DFT results

| compound | system | theory | remark | ΔrE for separately adsorbed species [eV] |
|---|---|---|---|---|
| H2* dissociation to 2 H* on CH2CHCHCH2/Ru(0001) at a coverage of 2.0 CH2CHCHCH2/nm² | 1.02 nm² cell | r2SCAN+rVV10//rev-vdW-DF2 | not checked against measurements; an adsorbed state may be short-lived | -0.78 |